First-principles data

formula	space group	case	method	remark	result
Cu2MgSiTe4	I-42m	temperature: 300, grain: 20	DFT-r2SCAN	-	r2SCAN-BTE phonon thermal conductivity at 300 K, maximised over all directions 6.59 W m-1 K-1; r2SCAN-BTE orientationally averaged lattice thermal conductivity at 300 K in the isotopically pure limit 6.27 W m-1 K-1; Γ_4ph/Γ_total of heat-carrying phonons at 300 K (r2SCAN, BTE) 16.8 %; cutoff MFP giving half of the total lattice thermal conductivity at 300 K by the BTE with the r2SCAN meta-GGA 114.8 nm; phononic thermal conductivity κ_ph parallel to the crystallographic a axis at 300 K from the BTE at the r2SCAN level 6.59 W m-1 K-1; component of the lattice thermal conductivity tensor along b at 300 K (DFT-r2SCAN, BTE) 6.59 W m-1 K-1
Cd2AsI	I-42d	temperature: 300	DFT-r2SCAN	-	r2SCAN-BTE phonon thermal conductivity at 300 K, maximised over all directions 0.62 W m-1 K-1; r2SCAN-BTE orientationally averaged lattice thermal conductivity at 300 K in the isotopically pure limit 0.60 W m-1 K-1; Γ_4ph/Γ_total of heat-carrying phonons at 300 K (r2SCAN, BTE) 33.9 %; cutoff MFP giving half of the total lattice thermal conductivity at 300 K by the BTE with the r2SCAN meta-GGA 19.6 nm; phononic thermal conductivity κ_ph parallel to the crystallographic a axis at 300 K from the BTE at the r2SCAN level 0.58 W m-1 K-1; component of the lattice thermal conductivity tensor along b at 300 K (DFT-r2SCAN, BTE) 0.58 W m-1 K-1
Nb2Pd3Se8	Pbam	-	DFT-r2SCAN	-	r2SCAN-BTE phonon thermal conductivity at 300 K, maximised over all directions 20.68 W m-1 K-1
double perovskite Ba2MgWO6	Fm-3m	-	DFT-r2SCAN	-	r2SCAN-BTE phonon thermal conductivity at 300 K, maximised over all directions 7.58 W m-1 K-1
CaBeO2	P3_121	temperature: 300, grain: 1	DFT-r2SCAN	-	r2SCAN-BTE phonon thermal conductivity at 300 K, maximised over all directions 10.57 W m-1 K-1; r2SCAN-BTE orientationally averaged lattice thermal conductivity at 300 K in the isotopically pure limit 9.43 W m-1 K-1; Γ_4ph/Γ_total of heat-carrying phonons at 300 K (r2SCAN, BTE) 3.9 %; cutoff MFP giving half of the total lattice thermal conductivity at 300 K by the BTE with the r2SCAN meta-GGA 47.3 nm; phononic thermal conductivity κ_ph parallel to the crystallographic a axis at 300 K from the BTE at the r2SCAN level 8.75 W m-1 K-1; component of the lattice thermal conductivity tensor along b at 300 K (DFT-r2SCAN, BTE) 8.75 W m-1 K-1
ordered Mg0.4Cd0.6Se	I-4m2	-	r2SCAN+rVV10	-	r2SCAN-BTE phonon thermal conductivity at 300 K, maximised over all directions 5.23 W m-1 K-1
SiAsS	P-1	-	r2SCAN+rVV10	-	r2SCAN-BTE phonon thermal conductivity at 300 K, maximised over all directions 19.64 W m-1 K-1
polar orthorhombic zirconium(IV) oxide	-	-	DFT-r2SCAN	-	r2SCAN-BTE phonon thermal conductivity at 300 K, maximised over all directions 9.73 W m-1 K-1; relative increase in r²SCAN κ_lat at T = 300 K on removing phonon-isotope scattering 1.01 %
SrW2O6	C2/m	-	DFT-r2SCAN	-	r2SCAN-BTE phonon thermal conductivity at 300 K, maximised over all directions 7.58 W m-1 K-1
LaBi2O4Cl	P4/mmm	-	r2SCAN+rVV10	-	r2SCAN-BTE phonon thermal conductivity at 300 K, maximised over all directions 8.73 W m-1 K-1
orthorhombic silver indium disulfide	-	-	DFT-r2SCAN	-	r2SCAN-BTE phonon thermal conductivity at 300 K, maximised over all directions 1.02 W m-1 K-1
CuGaTeS	Cc	-	r2SCAN+rVV10	-	r2SCAN-BTE phonon thermal conductivity at 300 K, maximised over all directions 9.90 W m-1 K-1
Rb2GeS3	C2/m	temperature: 300	DFT-r2SCAN	-	r2SCAN-BTE phonon thermal conductivity at 300 K, maximised over all directions 0.65 W m-1 K-1; r2SCAN-BTE orientationally averaged lattice thermal conductivity at 300 K in the isotopically pure limit 0.55 W m-1 K-1; Γ_4ph/Γ_total of heat-carrying phonons at 300 K (r2SCAN, BTE) 27.0 %; cutoff MFP giving half of the total lattice thermal conductivity at 300 K by the BTE with the r2SCAN meta-GGA 6.3 nm; phononic thermal conductivity κ_ph parallel to the crystallographic a axis at 300 K from the BTE at the r2SCAN level 0.50 W m-1 K-1; component of the lattice thermal conductivity tensor along b at 300 K (DFT-r2SCAN, BTE) 0.65 W m-1 K-1
K2AuP	Cmcm	-	DFT-r2SCAN	-	r2SCAN-BTE phonon thermal conductivity at 300 K, maximised over all directions 1.33 W m-1 K-1
ZnInAlTe4	I-4	-	DFT-r2SCAN	-	r2SCAN-BTE phonon thermal conductivity at 300 K, maximised over all directions 5.38 W m-1 K-1
Si2BP	R3m	temperature: 300, grain: 20	DFT-r2SCAN	without scattering by electrons	r2SCAN-BTE phonon thermal conductivity at 300 K, maximised over all directions 79.98 W m-1 K-1; r2SCAN-BTE orientationally averaged lattice thermal conductivity at 300 K in the isotopically pure limit 74.52 W m-1 K-1; phononic thermal conductivity κ_ph parallel to the crystallographic a axis at 300 K from the BTE at the r2SCAN level 66.32 W m-1 K-1; component of the lattice thermal conductivity tensor along b at 300 K (DFT-r2SCAN, BTE) 66.32 W m-1 K-1; lattice contribution to the c-axis thermal conductivity at 300 K from Boltzmann transport theory at the r2SCAN level 79.98 W m-1 K-1
TlTaTeO6	P312	-	DFT-r2SCAN	-	r2SCAN-BTE phonon thermal conductivity at 300 K, maximised over all directions 2.99 W m-1 K-1; relative increase in r²SCAN κ_lat at T = 300 K on removing phonon-isotope scattering 0.31 %
trisodium niobate	C2/m	-	DFT-r2SCAN	-	r2SCAN-BTE phonon thermal conductivity at 300 K, maximised over all directions 2.27 W m-1 K-1
La2OSe2	P2_1/c	-	r2SCAN+rVV10	-	r2SCAN-BTE phonon thermal conductivity at 300 K, maximised over all directions 2.88 W m-1 K-1
Ag2CdSnSe3S	Pc	temperature: 300	r2SCAN+rVV10	-	r2SCAN-BTE phonon thermal conductivity at 300 K, maximised over all directions 0.43 W m-1 K-1; r2SCAN-BTE orientationally averaged lattice thermal conductivity at 300 K in the isotopically pure limit 0.36 W m-1 K-1; Γ_4ph/Γ_total of heat-carrying phonons at 300 K (r2SCAN, BTE) 36.2 %; cutoff MFP giving half of the total lattice thermal conductivity at 300 K by the BTE with the r2SCAN meta-GGA 6.0 nm; phononic thermal conductivity κ_ph parallel to the crystallographic a axis at 300 K from the BTE at the r2SCAN level 0.33 W m-1 K-1; component of the lattice thermal conductivity tensor along b at 300 K (DFT-r2SCAN, BTE) 0.31 W m-1 K-1
IrSb2	P2_1/c	-	DFT-r2SCAN	-	r2SCAN-BTE phonon thermal conductivity at 300 K, maximised over all directions 20.06 W m-1 K-1
La2SnTe	I4_1/amd	temperature: 300	DFT-r2SCAN	without scattering by electrons; metallic, and in good metals electrons carry most of the heat; the lattice part leaves out scattering by electrons, so may be too high	r2SCAN-BTE phonon thermal conductivity at 300 K, maximised over all directions 19.46 W m-1 K-1; r2SCAN-BTE orientationally averaged lattice thermal conductivity at 300 K in the isotopically pure limit 18.54 W m-1 K-1; phononic thermal conductivity κ_ph parallel to the crystallographic a axis at 300 K from the BTE at the r2SCAN level 19.46 W m-1 K-1; component of the lattice thermal conductivity tensor along b at 300 K (DFT-r2SCAN, BTE) 19.46 W m-1 K-1; lattice contribution to the c-axis thermal conductivity at 300 K from Boltzmann transport theory at the r2SCAN level 14.30 W m-1 K-1
calcium metagermanate wollastonite	-	-	DFT-r2SCAN	-	r2SCAN-BTE phonon thermal conductivity at 300 K, maximised over all directions 3.08 W m-1 K-1
BaBe2N2	I4/mcm	-	DFT-r2SCAN	-	r2SCAN-BTE phonon thermal conductivity at 300 K, maximised over all directions 17.12 W m-1 K-1